First-principles data

[HSE06@PBE] HfNF (F-43m), (110) surface, 5.4 Å film: conduction band minimum below the vacuum level = 1.68 eV
[DFT-PBE] Ge3Si3N8 (Imm2), neutral Si-on-Ge antisite defect (4-fold site), 28-atom cell: average nearest-neighbor outward relaxation at the defect site = -0.076 Å, maximum change in position of a host atom = 0.077 Å
[PBE+D3(BJ)] Sc4Se3Te3 (P2/m): atomic volume = 25.9 Å3/atom
[DFT (LDA)] TiHfCN (R3m), neutral Hf vacancy defect, 28-atom cell: DOS near E_F (about ±0.4 eV) = 0.206 states/eV per atom
[DFT-PBE] Mg2GeSiN4 (Pc), S substituting for N (site 3 of 4), 1 in 16: a-axis length = 5.242 Å, unit cell dimension b = 5.493 Å, c-axis length = 8.453 Å, ⟨d⟩ from the doped site to its 4 NNs = 2.323 Å, relative variation of the volume per atom = 4.500 %
[DFT-PBEsol] Cd5Sn (R32), neutral Cd vacancy defect (next to 9 Cd and 3 Sn), 24-atom cell: average nearest-neighbor outward relaxation at the defect site = -0.063 Å, maximum change in position of a host atom = 0.091 Å
[PET-OMat-S (machine-learned potential)] Co2NiFe (P4/mmm): Hill-averaged shear modulus G_H = 82.59 GPa, Young's modulus E in the Hill approximation = 213.8 GPa, highest phonon frequency at q = 0 for the cell used in the calculation = 274.8 cm-1, enthalpy of mixing ΔH_mix from the Pm-3m end members Ni3Fe and Co3Fe = -5.088 meV atom⁻¹, Poisson's ratio ν_H in the Hill approximation = 0.294, polycrystalline longitudinal sound velocity = 5.689 km s⁻¹
[optB88-vdW] 1T-TaS2: calculated energy band gap = 0.00 eV